At the transition-state theory on rev-vdW-DF2//r²SCAN+rVV10 level, the reaction [C2H3O2]* + Mo(CO)6 → [C2H3O2]Mo(CO)5* + CO at a full inhibitor layer of acetic acid (bound by AcOH + OH* → C2H3O2* + H2O; 3.4 per nm²), less one molecule per cell, on a-SiO₂ (4.1 OH/nm²) (surface cell area 1.45 nm², p = 10 Pa) (remark: not checked against measurements; one patch of a glass that a learned potential made; the slab has a lower form; with estimated vibrations) shows a log10(net TOF / s⁻¹) at 150 °C, without competing reactions of -10.8, a log10(net TOF / s⁻¹) at 250 °C, without competing reactions of -8.6 and a log10(net TOF / s⁻¹) at 350 °C, without competing reactions of -7.1.